Calculated properties

We ran DFT-HSE06 on CsCuNiF6 (Imma) and found that its Heyd–Scuseria–Ernzerhof (HSE06) energy gap Eg is 0.91 eV.
When LaCu3Mn4O12 (Im-3) is calculated with DFT-HSE06, the Heyd–Scuseria–Ernzerhof (HSE06) energy gap Eg is 0.00 eV.